* SrMgZn2F8 (space group Cmmm, #65): DFT-r2SCAN electron effective mass 0.53 electron masses
* Ac4O4BrCl3 (space group I4mm): DFT-PBEsol electron effective mass 0.51 electron masses
* Zn2PBr (space group I-42d, #122): mBEEF electron effective mass 0.21 electron masses
* Li2GeS3 (space group Imm2, #44): DFT-HSE06 electron effective mass 0.42 electron masses
* ordered Si0.25Ge0.75C (space group Amm2, #38): DFT-HSE06 (remark: doubtful) electron effective mass 0.35 electron masses
* SnGe3Se3Te (space group Cm, #8): DFT-r2SCAN (remark: doubtful) electron effective mass 0.24 electron masses
* SnGeSSe3 (space group P21/m): r2SCAN+D3(BJ) electron effective mass 0.37 electron masses
* HMnCl3 (space group P-1, #2): SOGGA (remark: not the ground state; doubtful) electron effective mass 2.12 electron masses
* CsScCdCl6 (space group P312, #149): DFT-PBEsol (remark: doubtful) electron effective mass 1.53 electron masses
* PbZnTe2 (space group P3m1), sheet, 1 layer: DFT (LDA) electron effective mass 0.11 electron masses
* ordered Sn2.5Si0.5N4 (space group Pm, #6): PBEsol+D3(BJ) electron effective mass 0.17 electron masses
* SnZnSe2 (space group P6_3mc, #186): rVV10 electron effective mass 0.19 electron masses
* 2H-SrNiO3: DFT (LDA) electron effective mass 1.23 electron masses
* B4P2AsSb (space group R3m, #160): vdW-DF2 electron effective mass 0.34 electron masses
* SrSnTeO6 (space group P312): SCAN electron effective mass 0.42 electron masses
* WMoSSe3 (space group P2_1/m, #11), two-dimensional (2D) nanosheet, layer number N = 1: r2SCAN+D3(BJ)-ATM electron effective mass 0.42 electron masses